First-principles data

r2SCAN meta-GGA run on Y3Fe7Al2 [R-3m] finished: states at the Fermi level per eV per atom of its element (Y 4d) = 0.37, states at the Fermi level per eV per atom of its element (Fe 3d) = 0.66, states at the Fermi level per eV per atom of its element (Al 3p) = 0.35
r2SCAN meta-GGA run on hexagonal PbAgCe [P63mc, no. 186] finished: states at the Fermi level per eV per atom of its element (Ce 5d) = 0.055, states at the Fermi level per eV per atom of its element (Ce 4f) = 0.030, states at the Fermi level per eV per atom of its element (Ag 4d) = 0.005, states at the Fermi level per eV per atom of its element (Pb 6s) = 0.00, states at the Fermi level per eV per atom of its element (Pb 6p) = 0.025
r2SCAN meta-GGA run on rhombohedral Zn2AgMgLa4 [R-3m, no. 166] finished: states at the Fermi level per eV per atom of its element (La 5d) = 1.45, states at the Fermi level per eV per atom of its element (La 4f) = 0.11, states at the Fermi level per eV per atom of its element (Ag 4d) = 0.13, states at the Fermi level per eV per atom of its element (Zn 3d) = 0.017
r2SCAN meta-GGA run on monoclinic Ir3Co5 [C2/c, no. 15] finished: states at the Fermi level per eV per atom of its element (Co 3d) = 0.84, states at the Fermi level per eV per atom of its element (Ir 5d) = 0.82
r2SCAN+rVV10 run on monoclinic La4Sb3N2 [C2/m, no. 12] finished: states at the Fermi level per eV per atom of its element (La 5d) = 0.20, states at the Fermi level per eV per atom of its element (La 4f) = 0.079, states at the Fermi level per eV per atom of its element (Sb 5s) = 0.007, states at the Fermi level per eV per atom of its element (Sb 5p) = 1.00, states at the Fermi level per eV per atom of its element (N 2p) = 0.26
r2SCAN meta-GGA run on monoclinic La6N2Se3S [C2/m, no. 12] finished: states at the Fermi level per eV per atom of its element (La 5d) = 0.62, states at the Fermi level per eV per atom of its element (La 4f) = 0.11, states at the Fermi level per eV per atom of its element (N 2p) = 0.054, states at the Fermi level per eV per atom of its element (Se 4p) = 0.062, states at the Fermi level per eV per atom of its element (S 3p) = 0.050
r2SCAN meta-GGA run on hexagonal AlHfSc [P63/mmc, no. 194] finished: states at the Fermi level per eV per atom of its element (Sc 3d) = 1.09, states at the Fermi level per eV per atom of its element (Hf 5d) = 1.12, states at the Fermi level per eV per atom of its element (Al 3p) = 0.26
r2SCAN meta-GGA run on triclinic WVTi [P-1, no. 2] finished: states at the Fermi level per eV per atom of its element (Ti 3d) = 1.21, states at the Fermi level per eV per atom of its element (V 3d) = 1.06, states at the Fermi level per eV per atom of its element (W 5d) = 0.53